Calculated properties

a parallel bilayer of BN sliding from Ab Bc to Ab Ca stacking, under a vertical pressure of 1 GPa, sites lettered from the bottom, anions in capitals by HSE06-D3(BJ) on r2SCAN+rVV10 geometries (remark: not checked against measurements) -> change in the electrostatic potential step (top vacuum minus bottom vacuum) -271.9 mV, out-of-plane 2D switchable polarisation (magnitude of ΔPz/2) 1.204 pC/m
bilayer of WSSe (Se-W-S from the bottom) on MoSSe (Se-Mo-S from the bottom) sliding from AbA BcB to AbA CaC stacking, stacking order: bottom → top, anions: uppercase, in-plane lattices: strained to match by HSE06-D3(BJ) on r2SCAN+rVV10 geometries (remark: not checked against measurements) -> change in the electrostatic potential step (top vacuum minus bottom vacuum) 99.5 mV, out-of-plane 2D switchable polarisation (magnitude of ΔPz/2) 0.440 pC/m
AbBcA BaCcB → AbBcA CbAaC sliding pathway of bilayer α-In₂Se₃ with its four-coordinate sides on the outside, with +4% biaxial strain applied, stacking notation starts at the bottom, capitals mark anions by rev-vdW-DF2 (remark: not checked against measurements; rough, as the gap is nearly or fully closed) -> change in the electrostatic potential step (top vacuum minus bottom vacuum) -62.8 mV, out-of-plane 2D switchable polarisation (magnitude of ΔPz/2) 0.278 pC/m
ZrSe₂ bilayer with antiparallel layers shifting laterally from AbC AcB to AbC BaC stacking order, with +2% biaxial strain applied, stacking notation starts at the bottom, capitals mark anions by HSE06-D3(BJ) on r2SCAN+rVV10 geometries (remark: not checked against measurements) -> change in the electrostatic potential step (top vacuum minus bottom vacuum) -79.7 mV, out-of-plane 2D switchable polarisation (magnitude of ΔPz/2) 0.353 pC/m